Calculated properties

## ReMoS2Se2, isolated sheet
DFT-PBEsol results
work function: 4.4 eV

## NbSSe, isolated sheet
DFT-PBEsol results
remark: doubtful
work function: 5.7 eV

## FeRhO4, isolated sheet
DFT (LDA) results
work function: 7.4 eV

## Nb2CO2, isolated sheet
DFT-PBE results
work function: 5.9 eV